| Formula | Space group | System | Method | Remark | Result |
|---|---|---|---|---|---|
| chalcopyrite CuAlS2 | I-42d | Mo substituting for Cu, 1 in 8 | HSE | doubtful: it includes the strain energy of another functional's geometry | substitution energy 2.94 eV |
| Pd2PtZn3Zr3 | No. 157 | silver dopant on a palladium site (Ag(Pd)), 1 out of 6 | PET-MAD-S 1.6 (machine-learned potential) | - | substitution energy 1.58 eV |
| Hf4TaNb3N8 | Pm | - | GGA-PBEsol | - | density of states within about 0.4 eV of the Fermi level 0.274 states/eV per atom |
| Fe4Sn2U | No. 136 | (100) slab, 10.6 Å slab | GGA-PBEsol | doubtful | surface energy 1.17 J/m² |
| Ca6Ag16N | Im-3m | neutral Ca interstitial, 46-atom cell, from the pure elements | r²SCAN | - | defect formation energy 2.56 eV |
| Ba2CN2Br2 | C2/m | (010) surface, 6.9 Å film | r²SCAN | - | electron affinity 1.25 eV |
| HfMoNiTi | No. 216 | (110) slab, 6.6 Å slab | HSE | - | work function 4.36 eV |
| GeSiCSn | Pmm2 | - | MACE-MPA-0 (machine-learned potential) | - | energy of formation 0.40 eV per atom |
| MgCN2 | R-3m | Y substituting for Mg, 1 in 16 | GGA-PBEsol | - | lattice constant a 3.275 Å; lattice constant c 14.25 Å; mean distance from the doped site to its 6 nearest neighbours 2.326 Å; change in volume per atom 1.554 % |
| Ge4PdRh3Sr2 | No. 115 | neutral rhodium vacancy (V(Rh)) (5-fold site), simulation box of 30 atoms | r²SCAN | - | density of states within about 0.4 eV of the Fermi level 0.568 states/eV per atom |
| AlGa5PSb5 | No. 1 | neutral phosphorus-on-gallium antisite (P(Ga)) (site 3 of 5), pure-element reservoirs, 24-atom supercell | GGA-PBEsol | - | defect formation energy 1.72 eV |
| CaRb2Se4Zn2 | No. 12 | neutral interstitial zinc (Zn(i)), simulation box of 36 atoms | r²SCAN | - | largest shift of a host atom 0.261 Å |